Simulation summary

| Compound | Space group | Case | Method | me* [m₀] | lab value |
|---|---|---|---|---|---|
| ScInCS | P3m1 | - | LDA | 1.28 | - |
| Li₄AsH | I4₁/a | - | PW91 | 0.32 | - |
| Sr2TiSnO6 | P4/mmm | at 8 GPa | vdW-DF-C09 | 0.62 | - |
| SnO₂ | Pbcn | using the TiO₂ cell parameters | PBE | 0.23 | unstrained SnO2 (P42/mnm): electron mass 0.3 m_e (density-of-states) |